Computed values

The reaction O-H* + SiMe3(OMe) → O-SiMe3* + MeOH (first ligand exchange) on SiO₂(101) surface (α-cristobalite) bearing 4.9 OH/nm² as single silanols (surface supercell of 1.63 nm²) was studied in RPBE//r²SCAN+rVV10 (remark: not checked against measurements), where its pre-reaction adsorption energy, negative when bound equals -0.03 eV, its energy of reaction between isolated reactants and isolated products equals -0.04 eV, its pre-desorption reaction energy, from separated reactants to adsorbed products equals -0.27 eV and its desorption energy of the gaseous product equals 0.23 eV.